{"formula": "amorphous InGaZnO4", "case": "O atom (bonded to 1 In and 2 Ga; 2.76 Å from the defect) at interstitial H (charge -1; as H on metal; nearest metals Zn at 1.7 Å, In at 1.8 Å, Ga at 2.9 Å, Zn at 3.0 Å and In at 3.2 Å)", "xc": "HSE06 on r2SCAN geometries", "remark": "such values missed their lab check; a learned potential made the glass; usually not the lowest form at this charge; includes a lasting rearrangement of the glass", "quadrupole coupling C_Q of ¹⁷O [MHz]": 4.14}